Relaxed structures from a DFT study of these cases:
- MoCl5 adsorbed on a full inhibitor layer of 1,3-diisopropylimidazol-2-ylidene (bound by IiPr → C9H15N2* + ½ H2; 2.0 per nm²) on bare Mo(110)
- the reaction MoCl5 → MoCl4* + Cl* at a full inhibitor layer of 1,3-diisopropylimidazol-2-ylidene (bound by IiPr → C9H15N2* + ½ H2; 2.0 per nm²) on bare Mo(110)
- MoCl5 adsorbed on a full inhibitor layer of 1,3-diisopropylimidazol-2-ylidene (bound by IiPr → C9H15N2* + ½ H2; 2.0 per nm²), less one molecule per cell, on bare Mo(110)

They can include metastable forms and reference structures, such as a clean host or a free molecule. Learned potentials proposed many of the starting structures, and made any amorphous part.

A slab (C27Cl5H45Mo89N6, net moment 3 μB), relaxed in r2SCAN+rVV10 with the first 44 atoms held:
172
Lattice="12.9631 0 0 -6.1003 11.8623 0 0 0 27.5" pbc="T T F"
Mo 6.482 0 6
Mo 9.15 0.539 6
Mo 11.819 1.078 6
Mo 1.525 1.618 6
Mo 4.194 2.157 6
Mo 6.863 2.696 6
Mo 9.532 3.235 6
Mo -0.762 3.774 6
Mo 1.906 4.314 6
Mo 4.575 4.853 6
Mo 7.244 5.392 6
Mo -3.05 5.931 6
Mo -0.381 6.47 6
Mo 2.288 7.01 6
Mo 4.957 7.549 6
Mo 7.625 8.088 6
Mo -2.669 8.627 6
Mo 0 9.166 6
Mo 2.669 9.706 6
Mo 5.338 10.245 6
Mo -4.957 10.784 6
Mo -2.288 11.323 6
Mo 0 0 8.223
Mo 2.669 0.539 8.223
Mo 5.338 1.078 8.223
Mo 8.007 1.618 8.223
Mo 10.676 2.157 8.223
Mo 0.381 2.696 8.223
Mo 3.05 3.235 8.223
Mo 5.719 3.774 8.223
Mo 8.388 4.314 8.223
Mo -1.906 4.853 8.223
Mo 0.763 5.392 8.223
Mo 3.431 5.931 8.223
Mo 6.1 6.47 8.223
Mo 8.769 7.01 8.223
Mo -1.525 7.549 8.223
Mo 1.144 8.088 8.223
Mo 3.813 8.627 8.223
Mo 6.482 9.166 8.223
Mo -3.813 9.706 8.223
Mo -1.144 10.245 8.223
Mo 1.525 10.784 8.223
Mo 4.194 11.323 8.223
Mo 9.159 0.513 10.448
Mo 11.796 1.07 10.448
Mo 1.506 1.613 10.443
Mo 9.526 3.214 10.448
Mo 1.922 4.303 10.407
Mo 4.584 4.891 10.4
Mo 2.294 6.994 10.427
Mo -2.678 8.626 10.447
Mo -0.038 9.172 10.449
Mo 2.689 9.688 10.446
Mo 0.414 11.847 10.431
Mo 4.194 2.147 10.456
Mo 6.878 2.691 10.453
Mo -0.767 3.779 10.465
Mo 7.232 5.394 10.451
Mo -3.056 5.94 10.492
Mo -0.386 6.476 10.471
Mo 4.966 7.556 10.475
Mo 7.625 8.085 10.518
Mo 5.348 10.238 10.488
Mo -4.929 10.77 10.481
Mo -2.29 11.321 10.473
Mo 2.995 3.245 12.505
Mo 1.134 8.13 12.531
Mo 0.083 0.004 12.562
Mo 5.271 1.119 12.623
Mo 10.71 2.08 12.631
Mo 0.394 2.711 12.558
Mo 5.626 3.807 12.571
Mo -1.918 4.784 12.59
Mo 3.307 5.946 12.592
Mo 8.772 6.994 12.615
Mo 3.797 8.606 12.637
Mo -1.121 10.209 12.602
Mo 1.445 10.856 12.642
Mo 4.083 11.355 12.632
Mo 7.847 1.671 12.673
Mo 8.468 4.321 12.656
Mo 0.749 5.323 12.691
Mo -1.486 7.469 12.731
Mo 6.358 9.185 12.75
Mo -3.79 9.709 12.714
Mo 6.075 6.4 12.768
Mo 2.709 0.579 12.857
C 7.272 3.034 14.264
C 0.043 7.126 14.315
C 7.194 10.412 14.269
C 2.371 7.462 14.526
C 10.687 0.591 14.601
N 5.939 3.538 14.608
C 2.118 6.001 14.588
N 1.077 8.097 14.618
C 0.24 10.442 14.562
C 4.529 1.474 14.728
N 8.17 4.093 14.736
C 6.005 4.982 14.665
C 7.442 5.339 14.679
N 0.663 5.835 14.721
H -0.865 10.291 14.718
N -5.943 11.787 14.693
C 1.483 0.45 14.841
Cl 5.513 7.918 14.779
N -4.457 9.987 14.766
H 4.183 11.428 14.82
C -3.694 11.204 14.854
H 3.472 1.357 14.982
H -0.588 1.767 15.048
H 9.962 1.216 15.133
H 0.435 11.4 15.06
H 1.295 3.354 15.218
H 4.002 3.496 15.189
H 3.09 7.889 15.218
H 5.032 0.677 15.289
C 12.027 0.752 15.306
H 9.954 3.221 15.289
H 2.685 5.43 15.314
C 4.864 2.83 15.352
H 5.334 5.41 15.404
H 7.778 6.103 15.366
C 0.985 9.385 15.353
H 2.029 9.708 15.386
H 1.572 1.302 15.501
H -0.841 4.701 15.522
H -2.755 5.7 15.505
H -2.436 8.395 15.548
H -2.822 11.188 15.49
H 8.021 8.161 15.586
C 9.183 3.806 15.807
C 0.131 5.052 15.878
C -4.454 9.066 15.953
C 1.003 3.842 16.159
C 9.801 5.087 16.316
C -3.046 8.733 16.391
H 8.177 2.048 16.577
H 1.904 4.115 16.715
C 11.993 0.677 16.826
C 5.137 2.754 16.845
H 0.44 3.134 16.769
H -0.499 8.838 16.83
C 0.521 9.214 16.787
H 6.659 9.831 16.798
C 8.582 2.995 16.938
H 9.08 5.669 16.888
H -2.564 9.589 16.868
H -2.353 4.825 16.995
H -0.747 6.707 16.957
Cl 3.841 9.81 17.005
H 5.935 2.041 17.055
C -0.023 5.909 17.116
H -3.095 7.933 17.131
C 7.703 9.651 17.099
H 0.028 0.816 17.248
H 11.363 1.492 17.193
H 5.464 11.609 17.189
H 5.403 3.73 17.259
H 1.186 8.548 17.336
H 0.556 10.187 17.281
H 4.234 2.408 17.354
H 7.797 3.56 17.442
H 0.937 6.341 17.401
H -4.866 10.618 17.424
Cl 3.632 6.34 17.574
Mo 5.29 7.982 17.583
H 9.358 2.777 17.674
Cl 6.998 6.329 17.862
H -0.366 5.293 17.95
H 7.751 8.983 17.962
Cl 5.4 8.63 19.784

A slab (C27Cl5H45Mo89N6, net moment 3 μB), relaxed in r2SCAN+rVV10 with the first 44 atoms held:
172
Lattice="12.9631 0 0 -6.1003 11.8623 0 0 0 27.5" pbc="T T F"
Mo 6.482 0 6
Mo 9.15 0.539 6
Mo 11.819 1.078 6
Mo 1.525 1.618 6
Mo 4.194 2.157 6
Mo 6.863 2.696 6
Mo 9.532 3.235 6
Mo -0.762 3.774 6
Mo 1.906 4.314 6
Mo 4.575 4.853 6
Mo 7.244 5.392 6
Mo -3.05 5.931 6
Mo -0.381 6.47 6
Mo 2.288 7.01 6
Mo 4.957 7.549 6
Mo 7.625 8.088 6
Mo -2.669 8.627 6
Mo 0 9.166 6
Mo 2.669 9.706 6
Mo 5.338 10.245 6
Mo -4.957 10.784 6
Mo -2.288 11.323 6
Mo 0 0 8.223
Mo 2.669 0.539 8.223
Mo 5.338 1.078 8.223
Mo 8.007 1.618 8.223
Mo 10.676 2.157 8.223
Mo 0.381 2.696 8.223
Mo 3.05 3.235 8.223
Mo 5.719 3.774 8.223
Mo 8.388 4.314 8.223
Mo -1.906 4.853 8.223
Mo 0.763 5.392 8.223
Mo 3.431 5.931 8.223
Mo 6.1 6.47 8.223
Mo 8.769 7.01 8.223
Mo -1.525 7.549 8.223
Mo 1.144 8.088 8.223
Mo 3.813 8.627 8.223
Mo 6.482 9.166 8.223
Mo -3.813 9.706 8.223
Mo -1.144 10.245 8.223
Mo 1.525 10.784 8.223
Mo 4.194 11.323 8.223
Mo 9.157 0.512 10.448
Mo 1.506 1.614 10.441
Mo 9.524 3.214 10.449
Mo 1.922 4.304 10.406
Mo 4.582 4.889 10.404
Mo 2.294 6.994 10.434
Mo -2.675 8.627 10.445
Mo 2.682 9.686 10.435
Mo 0.413 11.847 10.428
Mo 11.798 1.068 10.452
Mo 4.191 2.146 10.455
Mo 6.876 2.691 10.453
Mo -0.769 3.778 10.466
Mo 7.233 5.389 10.45
Mo -3.055 5.94 10.488
Mo -0.387 6.475 10.467
Mo 4.959 7.552 10.477
Mo 7.627 8.082 10.512
Mo -0.034 9.172 10.451
Mo 5.346 10.235 10.49
Mo -4.928 10.776 10.474
Mo -2.289 11.323 10.477
Mo 2.989 3.238 12.504
Mo 1.143 8.128 12.525
Mo 0.089 0.007 12.583
Mo 5.274 1.112 12.618
Mo 10.711 2.08 12.63
Mo 0.385 2.709 12.562
Mo 5.614 3.803 12.578
Mo 8.46 4.325 12.644
Mo -1.924 4.782 12.589
Mo 3.286 5.936 12.614
Mo 8.777 7.001 12.61
Mo -1.111 10.209 12.608
Mo 1.454 10.851 12.639
Mo 4.079 11.345 12.618
Mo 7.844 1.68 12.676
Mo 0.736 5.322 12.686
Mo -1.48 7.476 12.725
Mo 3.809 8.574 12.664
Mo 6.388 9.183 12.714
Mo -3.782 9.709 12.705
Mo 6.087 6.381 12.775
Mo 2.704 0.572 12.865
C 7.268 3.062 14.266
C 0.053 7.134 14.306
C 7.214 10.366 14.256
C 10.646 0.562 14.58
N 5.92 3.531 14.617
C 2.081 5.937 14.621
C 2.392 7.385 14.576
Cl 5.469 7.97 14.647
N 1.12 8.071 14.623
C 0.308 10.426 14.576
C 4.513 1.453 14.708
N 8.14 4.149 14.734
C 5.95 4.978 14.683
C 7.369 5.373 14.694
N 0.619 5.825 14.717
H -0.795 10.265 14.732
N -5.98 11.721 14.706
N -4.432 9.97 14.759
H 4.01 11.456 14.786
C 1.429 0.424 14.86
H 3.44 1.371 14.929
C -3.71 11.21 14.863
H 9.969 1.277 15.064
H 1.001 3.282 15.143
H 0.491 11.384 15.081
H 4.97 0.627 15.267
H -0.657 1.633 15.27
H 9.978 3.384 15.287
H 4.014 3.457 15.291
H 2.611 5.333 15.35
H 3.103 7.767 15.303
C 11.949 0.6 15.362
C 4.879 2.783 15.373
H 5.26 5.399 15.409
H 7.687 6.147 15.378
C 1.049 9.358 15.367
H 2.1 9.667 15.399
H 1.497 1.284 15.512
H -0.988 4.819 15.473
H -2.362 8.414 15.48
H -2.842 11.218 15.504
H -2.91 5.868 15.57
H 8.091 8.123 15.553
C 9.16 3.9 15.809
C 0.011 5.065 15.847
C -4.395 9.03 15.934
C 0.765 3.774 16.098
C -2.968 8.732 16.334
C 9.681 5.208 16.361
H 8.265 2.062 16.53
H 1.694 3.949 16.645
H 0.143 3.109 16.701
C 11.786 0.289 16.84
C 5.231 2.62 16.841
H -0.476 8.87 16.817
C 0.563 9.19 16.795
H -2.506 9.603 16.804
C 8.619 3.018 16.917
H 8.917 5.725 16.939
H 6.72 9.66 16.869
H 6.036 1.895 16.963
H -2.462 4.991 17.042
H -0.741 6.753 16.967
H 5.271 11.158 17.007
C -0.075 5.904 17.105
H -2.972 7.933 17.077
C 7.779 9.577 17.105
H 11.087 1.012 17.266
H 5.515 3.571 17.295
H 1.177 8.477 17.342
H 0.639 10.153 17.306
H 12.73 0.376 17.38
H 4.354 2.25 17.377
H 7.806 3.515 17.447
H 0.917 6.256 17.392
H -4.8 10.555 17.404
Cl 3.93 9.004 17.535
H 9.418 2.827 17.637
H -0.451 5.296 17.931
Cl 3.457 5.59 17.859
H 7.874 8.905 17.958
Cl 6.761 6.254 18.054
Mo 4.853 7.309 18.803
Cl 5.662 8.621 20.543

A slab (C18Cl5H30Mo89N4, net moment 0.7 μB), relaxed in r2SCAN+rVV10 with the first 44 atoms held:
146
Lattice="12.9631 0 0 -6.1003 11.8623 0 0 0 25" pbc="T T F"
Mo 6.482 0 6
Mo 9.15 0.539 6
Mo 11.819 1.078 6
Mo 1.525 1.618 6
Mo 4.194 2.157 6
Mo 6.863 2.696 6
Mo 9.532 3.235 6
Mo -0.762 3.774 6
Mo 1.906 4.314 6
Mo 4.575 4.853 6
Mo 7.244 5.392 6
Mo -3.05 5.931 6
Mo -0.381 6.47 6
Mo 2.288 7.01 6
Mo 4.957 7.549 6
Mo 7.625 8.088 6
Mo -2.669 8.627 6
Mo 0 9.166 6
Mo 2.669 9.706 6
Mo 5.338 10.245 6
Mo -4.957 10.784 6
Mo -2.288 11.323 6
Mo 0 0 8.223
Mo 2.669 0.539 8.223
Mo 5.338 1.078 8.223
Mo 8.007 1.618 8.223
Mo 10.676 2.157 8.223
Mo 0.381 2.696 8.223
Mo 3.05 3.235 8.223
Mo 5.719 3.774 8.223
Mo 8.388 4.314 8.223
Mo -1.906 4.853 8.223
Mo 0.763 5.392 8.223
Mo 3.431 5.931 8.223
Mo 6.1 6.47 8.223
Mo 8.769 7.01 8.223
Mo -1.525 7.549 8.223
Mo 1.144 8.088 8.223
Mo 3.813 8.627 8.223
Mo 6.482 9.166 8.223
Mo -3.813 9.706 8.223
Mo -1.144 10.245 8.223
Mo 1.525 10.784 8.223
Mo 4.194 11.323 8.223
Mo 6.481 0.038 10.436
Mo 1.503 1.631 10.431
Mo 4.175 2.146 10.449
Mo 6.874 2.708 10.448
Mo 9.533 3.235 10.441
Mo 1.919 4.309 10.423
Mo 4.577 4.868 10.438
Mo 2.29 6.989 10.439
Mo -2.674 8.613 10.422
Mo 2.69 9.712 10.446
Mo 9.141 0.531 10.478
Mo 11.793 1.064 10.456
Mo -0.753 3.783 10.47
Mo 7.228 5.388 10.473
Mo -3.033 5.941 10.49
Mo -0.371 6.483 10.489
Mo 4.959 7.555 10.458
Mo 7.626 8.076 10.497
Mo -0.014 9.198 10.455
Mo 5.356 10.245 10.462
Mo -4.947 10.765 10.461
Mo -2.292 11.301 10.455
Mo 5.318 1.076 12.549
Mo -1.133 10.255 12.55
Mo 10.741 2.104 12.609
Mo 0.427 2.713 12.571
Mo 3.024 3.183 12.59
Mo 5.623 3.798 12.612
Mo 8.359 4.289 12.608
Mo -1.917 4.795 12.616
Mo 3.336 5.995 12.619
Mo 8.858 7.016 12.629
Mo 1.15 8.204 12.56
Mo 3.832 8.662 12.586
Mo -6.04 11.846 12.601
Mo 2.671 0.538 12.681
Mo 7.945 1.654 12.677
Mo 0.757 5.319 12.709
Mo 6.032 6.477 12.724
Mo -1.445 7.514 12.719
Mo 6.413 9.123 12.695
Mo -3.789 9.657 12.693
Mo 1.543 10.838 12.714
Mo 4.155 11.356 12.687
C 0.085 7.156 14.296
C 7.353 10.228 14.292
C 2.413 7.463 14.53
C 10.716 0.622 14.605
C 2.116 5.992 14.613
N 1.122 8.122 14.636
C 1.302 0.492 14.691
H 10.773 1.753 14.66
Cl 9.218 5.327 14.744
N 0.655 5.863 14.74
C -3.665 11.435 14.704
N 6.964 11.57 14.679
Cl 4.57 3.172 14.845
Mo 6.881 4.318 14.811
N -4.218 10.084 14.767
H -1.004 9.92 14.919
C 1.75 10.484 14.924
H 9.777 0.449 15.138
Cl 7.81 2.049 15.107
Cl 5.653 6.403 15.122
H 2.817 10.349 15.132
H 0.045 3.249 15.214
H 3.174 7.882 15.192
H 1.284 1.408 15.265
H 2.679 5.375 15.309
H 7.941 7.646 15.274
H -2.807 11.627 15.335
C 11.851 0.086 15.484
C 0.995 9.315 15.53
H 1.451 11.395 15.452
H 5.017 9.929 15.693
H -1.015 5.349 15.8
H -2.922 8.893 15.85
C -0.447 9.638 15.828
C 0.064 5.259 15.968
C -3.912 9.313 16.031
C 0.426 3.794 16.087
H 12.22 0.874 16.152
H 1.508 3.646 16.156
C 8.073 8.183 16.21
H -0.97 8.791 16.27
C 5.296 10.772 16.331
H 7.092 8.541 16.52
H 1.457 9.003 16.482
H -0.478 10.486 16.513
H 4.43 11.073 16.922
H -0.037 3.376 16.983
H 8.439 7.478 16.958
H 6.079 10.439 17.01
H 0.179 7.099 17.109
C 0.455 6.05 17.207
Cl 6.905 4.278 17.254
C -3.878 10.208 17.265
H -3.03 10.893 17.279
H 1.529 5.984 17.397
H -4.793 10.797 17.352
H -0.065 5.646 18.077
H -3.808 9.575 18.15

A slab (C18Cl5H30Mo89N4, net moment 0.7 μB), relaxed in r2SCAN+rVV10 with the first 44 atoms held:
146
Lattice="12.9631 0 0 -6.1003 11.8623 0 0 0 25" pbc="T T F"
Mo 6.482 0 6
Mo 9.15 0.539 6
Mo 11.819 1.078 6
Mo 1.525 1.618 6
Mo 4.194 2.157 6
Mo 6.863 2.696 6
Mo 9.532 3.235 6
Mo -0.762 3.774 6
Mo 1.906 4.314 6
Mo 4.575 4.853 6
Mo 7.244 5.392 6
Mo -3.05 5.931 6
Mo -0.381 6.47 6
Mo 2.288 7.01 6
Mo 4.957 7.549 6
Mo 7.625 8.088 6
Mo -2.669 8.627 6
Mo 0 9.166 6
Mo 2.669 9.706 6
Mo 5.338 10.245 6
Mo -4.957 10.784 6
Mo -2.288 11.323 6
Mo 0 0 8.223
Mo 2.669 0.539 8.223
Mo 5.338 1.078 8.223
Mo 8.007 1.618 8.223
Mo 10.676 2.157 8.223
Mo 0.381 2.696 8.223
Mo 3.05 3.235 8.223
Mo 5.719 3.774 8.223
Mo 8.388 4.314 8.223
Mo -1.906 4.853 8.223
Mo 0.763 5.392 8.223
Mo 3.431 5.931 8.223
Mo 6.1 6.47 8.223
Mo 8.769 7.01 8.223
Mo -1.525 7.549 8.223
Mo 1.144 8.088 8.223
Mo 3.813 8.627 8.223
Mo 6.482 9.166 8.223
Mo -3.813 9.706 8.223
Mo -1.144 10.245 8.223
Mo 1.525 10.784 8.223
Mo 4.194 11.323 8.223
Mo 6.481 0.037 10.434
Mo 1.504 1.629 10.43
Mo 4.177 2.147 10.45
Mo 6.873 2.707 10.446
Mo 9.534 3.237 10.441
Mo 1.919 4.309 10.421
Mo 4.577 4.869 10.439
Mo 2.291 6.989 10.437
Mo -2.674 8.613 10.421
Mo 2.69 9.711 10.447
Mo 9.142 0.531 10.477
Mo 11.793 1.063 10.455
Mo -0.752 3.782 10.47
Mo 7.229 5.386 10.475
Mo -3.033 5.943 10.491
Mo -0.37 6.483 10.489
Mo 4.959 7.556 10.454
Mo 7.626 8.076 10.497
Mo -0.014 9.197 10.456
Mo 5.355 10.246 10.462
Mo -4.946 10.765 10.459
Mo -2.291 11.301 10.454
Mo -1.131 10.254 12.549
Mo 5.32 1.077 12.552
Mo 10.742 2.106 12.611
Mo 0.428 2.714 12.568
Mo 3.023 3.182 12.586
Mo 5.625 3.797 12.612
Mo 8.36 4.285 12.608
Mo -1.916 4.793 12.619
Mo 3.342 5.99 12.614
Mo 8.859 7.015 12.631
Mo 1.152 8.203 12.564
Mo 3.831 8.666 12.587
Mo -6.038 11.846 12.599
Mo 2.671 0.536 12.683
Mo 7.947 1.654 12.675
Mo 0.76 5.319 12.708
Mo 6.033 6.476 12.72
Mo -1.448 7.515 12.719
Mo 6.413 9.123 12.693
Mo -3.79 9.656 12.692
Mo 1.545 10.838 12.713
Mo 4.158 11.355 12.687
C 0.077 7.16 14.297
C 7.352 10.225 14.291
C 2.403 7.474 14.524
C 10.724 0.621 14.604
C 2.112 6.001 14.603
N 1.11 8.128 14.64
C 1.319 0.481 14.695
H 10.77 1.753 14.662
Cl 9.214 5.344 14.738
N 0.652 5.867 14.737
C -3.658 11.414 14.706
N 6.973 11.57 14.679
Cl 4.585 3.157 14.842
Mo 6.882 4.322 14.812
N -4.221 10.068 14.766
H -1.015 9.905 14.897
C 1.756 10.484 14.924
H 9.785 0.438 15.135
Cl 7.822 2.052 15.106
Cl 5.633 6.394 15.117
H 2.821 10.333 15.131
H 0.107 3.256 15.213
H 3.166 7.895 15.182
H 1.308 1.396 15.271
H 2.678 5.383 15.294
H 7.883 7.651 15.274
H -2.794 11.598 15.331
C 11.864 0.098 15.483
C 0.986 9.324 15.53
H 1.47 11.398 15.453
H 5.031 9.944 15.725
H -1.006 5.337 15.81
H -2.94 8.836 15.827
C -0.456 9.659 15.815
C 0.075 5.263 15.971
C -3.916 9.284 16.023
H 12.236 0.895 16.137
C 0.457 3.803 16.097
H 1.538 3.672 16.193
C 8.039 8.181 16.209
H -0.981 8.83 16.289
C 5.314 10.795 16.349
H 7.073 8.565 16.532
H 1.438 9.013 16.486
H -0.485 10.533 16.468
H 4.452 11.104 16.942
H -0.022 3.376 16.98
H 8.394 7.464 16.951
H 6.102 10.472 17.028
H 0.16 7.108 17.108
C 0.464 6.066 17.204
Cl 6.919 4.278 17.256
C -3.843 10.172 17.261
H -2.981 10.838 17.267
H 1.543 6.029 17.376
H -4.745 10.779 17.365
H -0.029 5.65 18.083
H -3.774 9.531 18.141

A slab (C18Cl5H30Mo89N4, net moment 0.6 μB), relaxed in r2SCAN+rVV10 with the first 44 atoms held:
146
Lattice="12.9631 0 0 -6.1003 11.8623 0 0 0 25" pbc="T T F"
Mo 6.482 0 6
Mo 9.15 0.539 6
Mo 11.819 1.078 6
Mo 1.525 1.618 6
Mo 4.194 2.157 6
Mo 6.863 2.696 6
Mo 9.532 3.235 6
Mo -0.762 3.774 6
Mo 1.906 4.314 6
Mo 4.575 4.853 6
Mo 7.244 5.392 6
Mo -3.05 5.931 6
Mo -0.381 6.47 6
Mo 2.288 7.01 6
Mo 4.957 7.549 6
Mo 7.625 8.088 6
Mo -2.669 8.627 6
Mo 0 9.166 6
Mo 2.669 9.706 6
Mo 5.338 10.245 6
Mo -4.957 10.784 6
Mo -2.288 11.323 6
Mo 0 0 8.223
Mo 2.669 0.539 8.223
Mo 5.338 1.078 8.223
Mo 8.007 1.618 8.223
Mo 10.676 2.157 8.223
Mo 0.381 2.696 8.223
Mo 3.05 3.235 8.223
Mo 5.719 3.774 8.223
Mo 8.388 4.314 8.223
Mo -1.906 4.853 8.223
Mo 0.763 5.392 8.223
Mo 3.431 5.931 8.223
Mo 6.1 6.47 8.223
Mo 8.769 7.01 8.223
Mo -1.525 7.549 8.223
Mo 1.144 8.088 8.223
Mo 3.813 8.627 8.223
Mo 6.482 9.166 8.223
Mo -3.813 9.706 8.223
Mo -1.144 10.245 8.223
Mo 1.525 10.784 8.223
Mo 4.194 11.323 8.223
Mo 1.498 1.633 10.428
Mo 4.178 2.141 10.447
Mo 6.878 2.713 10.446
Mo 9.529 3.234 10.444
Mo 1.914 4.309 10.427
Mo 4.58 4.866 10.426
Mo 2.296 6.99 10.426
Mo -2.667 8.616 10.432
Mo -0.024 9.184 10.449
Mo 2.703 9.716 10.436
Mo -2.305 11.3 10.445
Mo 6.489 0.019 10.471
Mo 9.153 0.537 10.472
Mo 11.794 1.065 10.458
Mo -0.755 3.78 10.481
Mo 7.225 5.393 10.473
Mo -3.032 5.946 10.493
Mo -0.371 6.472 10.489
Mo 4.964 7.561 10.454
Mo 7.629 8.08 10.503
Mo 5.354 10.248 10.465
Mo -4.947 10.762 10.461
Mo 5.304 1.093 12.523
Mo 1.165 8.168 12.505
Mo 10.722 2.103 12.626
Mo 0.427 2.707 12.586
Mo 3.017 3.186 12.591
Mo 5.609 3.812 12.607
Mo 8.375 4.286 12.613
Mo -1.897 4.791 12.612
Mo 3.352 6.006 12.598
Mo 8.867 7.016 12.627
Mo 3.828 8.676 12.607
Mo -1.119 10.203 12.606
Mo 1.457 10.858 12.65
Mo -6.047 11.849 12.595
Mo 2.668 0.539 12.668
Mo 7.95 1.692 12.697
Mo 0.764 5.312 12.739
Mo 6.034 6.479 12.724
Mo 6.418 9.124 12.703
Mo -3.772 9.667 12.704
Mo 4.114 11.351 12.679
Mo -1.419 7.501 12.753
C 0.161 7.182 14.309
C 7.37 10.239 14.302
C 2.505 7.511 14.49
C 10.663 0.592 14.61
C 2.219 6.042 14.578
N 1.201 8.161 14.588
C 0.263 10.462 14.585
C 1.229 0.542 14.67
H 10.679 1.721 14.698
Cl 9.074 5.327 14.742
H -0.832 10.187 14.682
C -3.695 11.535 14.701
N 6.928 11.568 14.673
Cl 4.495 3.161 14.835
Mo 6.859 4.18 14.804
N 0.76 5.903 14.78
N -4.191 10.161 14.776
H 9.721 0.37 15.124
Cl 7.648 1.843 15.126
Cl 5.788 6.36 15.135
H 0.323 11.406 15.138
H 1.17 1.466 15.23
H 3.255 7.929 15.167
H 2.804 5.449 15.276
H 8.13 7.692 15.3
H -2.857 11.77 15.345
C 1.027 9.404 15.381
C 11.8 0.047 15.477
H 2.051 9.777 15.506
H 0.226 3.329 15.56
H 4.916 9.904 15.605
H -1.63 4.787 15.788
H -2.803 9.111 15.893
H 1.881 3.76 16.042
C 0.397 5.373 16.136
C -3.837 9.437 16.054
H 12.154 0.816 16.174
H -1.462 6.495 16.212
C 8.241 8.232 16.237
C 0.825 3.922 16.261
C 5.241 10.702 16.279
C -1.082 5.494 16.411
H 7.242 8.518 16.564
H -0.573 8.684 16.635
C 0.433 9.095 16.747
H 0.963 5.99 16.847
H 6.033 10.31 16.916
H 4.403 10.999 16.911
H 8.667 7.554 16.978
H 0.624 3.57 17.275
Cl 6.864 4.152 17.251
H 1.045 8.375 17.296
H 0.371 10.01 17.337
C -3.904 10.345 17.279
H -4.872 10.846 17.343
H -3.123 11.104 17.301
H -1.277 5.239 17.454
H -3.794 9.728 18.172

A slab (C18Cl5H30Mo89N4, net moment 0.4 μB), relaxed in r2SCAN+rVV10 with the first 44 atoms held:
146
Lattice="12.9631 0 0 -6.1003 11.8623 0 0 0 25" pbc="T T F"
Mo 6.482 0 6
Mo 9.15 0.539 6
Mo 11.819 1.078 6
Mo 1.525 1.618 6
Mo 4.194 2.157 6
Mo 6.863 2.696 6
Mo 9.532 3.235 6
Mo -0.762 3.774 6
Mo 1.906 4.314 6
Mo 4.575 4.853 6
Mo 7.244 5.392 6
Mo -3.05 5.931 6
Mo -0.381 6.47 6
Mo 2.288 7.01 6
Mo 4.957 7.549 6
Mo 7.625 8.088 6
Mo -2.669 8.627 6
Mo 0 9.166 6
Mo 2.669 9.706 6
Mo 5.338 10.245 6
Mo -4.957 10.784 6
Mo -2.288 11.323 6
Mo 0 0 8.223
Mo 2.669 0.539 8.223
Mo 5.338 1.078 8.223
Mo 8.007 1.618 8.223
Mo 10.676 2.157 8.223
Mo 0.381 2.696 8.223
Mo 3.05 3.235 8.223
Mo 5.719 3.774 8.223
Mo 8.388 4.314 8.223
Mo -1.906 4.853 8.223
Mo 0.763 5.392 8.223
Mo 3.431 5.931 8.223
Mo 6.1 6.47 8.223
Mo 8.769 7.01 8.223
Mo -1.525 7.549 8.223
Mo 1.144 8.088 8.223
Mo 3.813 8.627 8.223
Mo 6.482 9.166 8.223
Mo -3.813 9.706 8.223
Mo -1.144 10.245 8.223
Mo 1.525 10.784 8.223
Mo 4.194 11.323 8.223
Mo 1.499 1.636 10.436
Mo 9.534 3.234 10.446
Mo 1.921 4.306 10.428
Mo 4.583 4.869 10.442
Mo 2.294 6.986 10.433
Mo -2.664 8.619 10.421
Mo -0.024 9.183 10.439
Mo 2.699 9.712 10.434
Mo -2.304 11.312 10.439
Mo 6.492 0.02 10.467
Mo 9.156 0.532 10.468
Mo 11.796 1.063 10.465
Mo 4.183 2.146 10.461
Mo 6.887 2.723 10.455
Mo -0.752 3.779 10.477
Mo 7.214 5.394 10.465
Mo -3.039 5.933 10.494
Mo -0.384 6.459 10.488
Mo 4.956 7.555 10.46
Mo 7.629 8.073 10.499
Mo 5.349 10.239 10.468
Mo -4.952 10.772 10.454
Mo 5.303 1.085 12.525
Mo 1.148 8.153 12.489
Mo 10.729 2.078 12.61
Mo 0.424 2.714 12.588
Mo 3.035 3.184 12.598
Mo 5.637 3.831 12.622
Mo 3.333 6.02 12.634
Mo 8.802 7.044 12.583
Mo 3.828 8.643 12.622
Mo -3.761 9.703 12.646
Mo -1.115 10.211 12.591
Mo 1.459 10.841 12.628
Mo -6.036 11.831 12.604
Mo 2.667 0.542 12.698
Mo 7.937 1.673 12.687
Mo 8.413 4.284 12.659
Mo -1.944 4.818 12.664
Mo 0.744 5.316 12.717
Mo -1.433 7.5 12.72
Mo 6.411 9.098 12.684
Mo 4.111 11.343 12.672
Mo 6.062 6.465 12.756
C 0.131 7.212 14.314
C 7.388 10.163 14.291
C 10.684 0.567 14.613
C 2.128 5.972 14.624
C 2.499 7.419 14.556
N 1.223 8.138 14.594
C 0.237 10.417 14.553
C 1.218 0.469 14.707
H 10.779 1.688 14.704
N 0.665 5.9 14.748
H -0.812 10.018 14.673
N -4.166 10.097 14.728
C -3.696 11.485 14.733
N 6.929 11.481 14.683
Mo 7.005 4.017 14.796
H -3.41 7.448 14.841
Cl 4.543 3.232 14.862
Cl 9.546 4.538 14.916
H -0.042 3.269 15.041
H 9.737 0.406 15.14
Cl 7.588 1.655 15.114
H 0.225 11.353 15.118
Cl 5.974 6.269 15.172
H 2.162 9.822 15.244
H 1.143 1.384 15.276
H 2.664 5.32 15.306
H 3.228 7.789 15.281
C 1.133 9.438 15.309
H 4.808 9.828 15.427
H -2.879 11.695 15.416
C 5.683 11.798 15.472
H 7.94 7.627 15.621
C -3.96 7.828 15.723
H -1.024 5.367 15.771
C 0.359 3.745 15.947
C 0.048 5.227 15.931
C -3.695 9.299 15.905
H -2.611 9.468 15.891
H 1.435 3.557 16.008
H 12.133 0.64 16.237
C 5.159 10.552 16.169
H -3.588 7.26 16.579
H -0.124 3.285 16.811
C 0.762 9.31 16.778
H 5.919 10.072 16.78
H 4.324 10.84 16.809
H -0.263 8.948 16.886
Cl 7.091 4.054 17.247
C 0.456 5.888 17.237
C -4.266 9.814 17.219
H 0.823 10.296 17.241
H 0.125 6.921 17.27
H 1.44 8.642 17.311
H -4.249 10.904 17.274
H 1.539 5.855 17.38
H 7.675 9.464 17.359
H -3.672 9.426 18.048
H -0.009 5.359 18.07
